Computed values

When Ni2InGe in Fm-3m is calculated with PBEsol, the N(E) within ~0.2 eV of E_F is 0.393 states/eV per atom and the mean magnitude of the group velocity on the Fermi surface is 6.102 10⁵ m/s.
When scandium oxide (Sc2O3) in Pna21, #33 is calculated with PBEsol, the hole conductivity effective mass (directional harmonic mean) is 2.454 m₀.